Simulation summary

[r2SCAN] clean Al(100) surface after addition of 6.3 F/nm², recoil ejection of F from the surface, primary knock-on atom F in the topmost position, 1 F–Al bond to the slab, directed along the normal toward vacuum, 1.27 nm² cell, 0 K: initial length of the F–Al bond to the surface = 1.64 Å, Bader charge on the kicked F atom before the kick = -0.84 e, mean Bader charge on the bonded Al neighbors before the kick = 2.55 e